DFT results

formula & space group & case & theory & remark & result \\
\hline
(1-10)-oriented triclinic InAsO$_4$·H$_2$O surface & P-1, triclinic & H (out of H2O) termination above OH (out of H2O) and O & r2SCAN meta-GGA & - & outer atoms move out from slab middle (H) -0.01 Å \\
ZrGa2 & Cmmm & (110) surface, ending in half a plane of Ga over Ga and Zr & r2SCAN meta-GGA & - & outer atoms move out from slab middle (Ga) 0.05 Å \\
(001)-oriented tetragonal KPdPS$_4$ surface & P4$_2$/mnm, tetragonal & half a plane of K termination above S & r²SCAN+rVV10 & - & outer atoms move out from slab middle (K) -0.26 Å \\
(110)-oriented L21 Ni$_2$ZnGe surface & - & Ni$_2$ZnGe termination above Ni$_2$ZnGe & r2SCAN meta-GGA & - & outer atoms move out from slab middle (Ni) -0.12 Å; outer atoms move out from slab middle (Zn) 0.19 Å; outer atoms move out from slab middle (Ge) 0.09 Å \\
cubic Ni$_2$ZrSn intermetallic & Fm-3m, cubic & (110) slab, Ni$_2$ZrSn termination above Ni$_2$ZrSn & r2SCAN meta-GGA & - & outer atoms move out from slab middle (Ni) -0.19 Å; outer atoms move out from slab middle (Zr) 0.06 Å; outer atoms move out from slab middle (Sn) 0.11 Å \\
orthorhombic CoGaAl$_2$ intermetallic & Cmcm, orthorhombic & (001) slab, Al termination above CoGa & r2SCAN meta-GGA & - & outer atoms move out from slab middle (Al) -0.07 Å \\
(100)-oriented NaZn13-type LaCu$_{13}$ surface & - & half a plane of La termination above 2 Cu & r2SCAN meta-GGA & - & outer atoms move out from slab middle (La) -0.38 Å \\
AgPtGaO4 & Imma & (101) surface, ending in half a plane of Ga over Ag & r2SCAN meta-GGA & - & outer atoms move out from slab middle (Ga) -0.08 Å \\
(01-12)-oriented rhombohedral MnPSe$_3$ surface & R-3, rhombohedral & P termination above 2 Se & r²SCAN+rVV10 & - & outer atoms move out from slab middle (P) 0.33 Å \\
(110)-oriented monoclinic C$_6$H$_4$Cl$_3$CsN$_2$O$_3$ surface & P2$_1$/m, monoclinic & half a plane of H termination above 2 H, N, O, half a plane of H and OCl & r²SCAN+rVV10 & - & outer atoms move out from slab middle (H) -0.08 Å \\
(101)-oriented tetragonal Sr$_2$Ca$_2$P$_2$O surface & I4/mmm, tetragonal & half a plane of CaO termination above Sr & r2SCAN meta-GGA & - & outer atoms move out from slab middle (Ca) -0.05 Å; outer atoms move out from slab middle (O) -0.07 Å \\
(100)-oriented zircon-type TmVO$_4$ surface & - & O termination above TmVO$_2$ & r2SCAN meta-GGA & - & outer atoms move out from slab middle (O) -0.06 Å \\
Mg2Au3Zn & P4/mmm & (110) surface, ending in Mg2Au3Zn over Mg2Au3Zn & r2SCAN meta-GGA & - & outer atoms move out from slab middle (Au) -0.09 Å; outer atoms move out from slab middle (Mg) 0.07 Å; outer atoms move out from slab middle (Zn) 0.06 Å \\
(021)-oriented orthorhombic niobium selenide NbSe$_5$ surface & Cmcm, orthorhombic & half a plane of Se termination above half a plane of Se and Se & r²SCAN+rVV10 & - & outer atoms move out from slab middle (Se) -0.09 Å \\
(100)-oriented orthorhombic magnesium copper phosphide MgCuP surface & Pnma, orthorhombic & Mg termination above Cu & r2SCAN meta-GGA & - & outer atoms move out from slab middle (Mg) -0.32 Å \\
(100)-oriented orthorhombic BaSi$_2$ surface & Pnma, orthorhombic & Ba termination above Si & r2SCAN meta-GGA & - & outer atoms move out from slab middle (Ba) -0.20 Å \\
(100)-oriented orthorhombic scandium iron silicide ScFeSi surface & Pnma, orthorhombic & Sc termination above Fe & r2SCAN meta-GGA & - & outer atoms move out from slab middle (Sc) -0.23 Å \\
dolomite CaMg(CO3)2 & R-3 & (0001) surface, ending in half a plane of Mg over CO3 & r2SCAN meta-GGA & - & outer atoms move out from slab middle (Mg) -0.26 Å \\
LaAgTiO4 & P4/nmm & (001) surface, ending in Ag over O & r2SCAN meta-GGA & - & outer atoms move out from slab middle (Ag) -0.12 Å \\
(102)-oriented tetragonal ordered CdSe$_{0.5}$S$_{0.5}$ surface & I-42d, tetragonal & Cd$_2$SeS termination above Cd$_2$SeS & r²SCAN+rVV10 & - & outer atoms move out from slab middle (Cd) -0.49 Å; outer atoms move out from slab middle (Se) 0.24 Å; outer atoms move out from slab middle (S) 0.13 Å \\
Mg2TaN3 & C2/c & (110) surface, ending in MgN over Mg & r2SCAN meta-GGA & - & outer atoms move out from slab middle (N) -0.04 Å; outer atoms move out from slab middle (Mg) -0.19 Å \\
(110)-oriented monoclinic lutetium titanium oxide Lu$_2$Ti$_2$O$_7$ surface & C2/m, monoclinic & O termination above O and Lu & r2SCAN meta-GGA & - & outer atoms move out from slab middle (O) -0.04 Å \\
β2-ThNa₂F₆ (101̄0) & - & F-terminated, with Na beneath & r2SCAN meta-GGA & - & outer atoms move out from slab middle (F) -0.16 Å \\
LaPd2Ge & Pnma & (101) surface, ending in La over La and Ge & r2SCAN meta-GGA & - & outer atoms move out from slab middle (La) -0.12 Å \\
YB2C & Pbam & (010) surface, ending in B over B and C & r2SCAN meta-GGA & - & outer atoms move out from slab middle (B) -0.32 Å \\
(011)-oriented triclinic cesium manganese oxide Cs$_3$MnO$_3$ surface & P-1, triclinic & Cs termination above Cs and Cs & r²SCAN+U & The ionisation energy lies outside the usual range, so it may be wrong & outer atoms move out from slab middle (Cs) 0.00 Å \\
cubic TaMnRuRh intermetallic & F-43m, cubic & (100) slab, half a plane of RuRh termination above TaMn & r2SCAN meta-GGA & - & outer atoms move out from slab middle (Ru) -0.23 Å; outer atoms move out from slab middle (Rh) -0.21 Å \\
Sr2ZnBiP & P21/m & (10-1) surface, ending in Bi over Sr & r²SCAN+rVV10 & - & outer atoms move out from slab middle (Bi) -0.20 Å \\
(100)-oriented rock salt SnSb surface & Fm-3m, cubic & SnSb termination above SnSb & r²SCAN+rVV10 & - & outer atoms move out from slab middle (Sn) -0.13 Å; outer atoms move out from slab middle (Sb) -0.01 Å \\
tetragonal CaCu$_4$Al$_8$ intermetallic & I4/mmm, tetragonal & (110) slab, half a plane of CaCu$_2$ termination above 2 Al & r2SCAN meta-GGA & - & outer atoms move out from slab middle (Ca) 0.04 Å; outer atoms move out from slab middle (Cu) -0.32 Å \\
(101)-oriented orthorhombic niobium vanadium oxide NbVO$_5$ surface & Pnma, orthorhombic & O termination above 2 O and V & r2SCAN meta-GGA & - & outer atoms move out from slab middle (O) 0.09 Å \\
(010)-oriented monoclinic Ba$_2$P$_2$S$_6$ surface & P2$_1$/c, monoclinic & half a plane of S termination above half a plane of S and P & r²SCAN+rVV10 & - & outer atoms move out from slab middle (S) -0.36 Å \\